Simulation summary

* bixbyite In2O3, Tc_In center, charge +3, spin 1/2, on the In site with 6 O at a mean 2.19 Å, about C2 symmetry, nucleus: In with 6 O at 2.10 to 2.39 Å, 3.92 Å from the atom with the most spin, mean of 2 alike: r2SCAN on HSE06 geometries (remark: the sign means little, as η is near 1) ¹¹⁵In nuclear quadrupole coupling constant -170 MHz